First-principles data

Formula	Symmetry	Case	Functional	Result	lab value
Ti7C2N5	No. 12	C2/m configuration, 52% heteroatomic pairs	DFT-PBEsol	unit cell dimension a 9.492 angstrom; lattice constant b 4.225 angstrom; unit-cell parameter c 6.696 angstrom; density 5.360 g/cm^3; avg. NN distance r_NN 2.103 angstrom; cell angle beta (conventional cell) 98.07 deg	-
Ge6SSe2Te3	C2	+1% biaxial strain in the (001) plane	DFT-PBE	unit cell dimension a 7.160 angstrom; lattice constant b 13.08 angstrom; unit-cell parameter c 7.066 angstrom; density 5.417 g/cm^3; avg. NN distance r_NN 2.665 angstrom; shortest Ge–neighbor distance in the first coordination shell 2.466 angstrom	-
tetragonal PbTiO3	-	(001)-plane biaxial strain: +1%	DFT-PBEsol	unit cell dimension a 3.907 angstrom; unit-cell parameter c 4.106 angstrom; density 8.028 g/cm^3; avg. NN distance r_NN 2.008 angstrom; shortest O–neighbor distance in the first coordination shell 1.783 angstrom; maximum first-shell O–neighbour separation r_max 1.977 angstrom	unstrained PbTiO3 (P4mm): density 7.9 g/cm³ (single crystal); unstrained PbTiO3 (tetragonal perovskite, P4mm): a = 3.904, c = 4.15 Å (298 K)
SiO2	No. 154	at 9 gigapascals	DFT-PBE	unit cell dimension a 4.696 angstrom; unit-cell parameter c 5.280 angstrom; density 2.968 g/cm^3; avg. NN distance r_NN 1.616 angstrom	SiO2 (α-quartz, P3121) at ambient pressure: a = 4.91, c = 5.41 Å; SiO2 (β-quartz (low-temperature, trigonal), P3121) at ambient pressure: density 2.65 g/cm³ (298 K)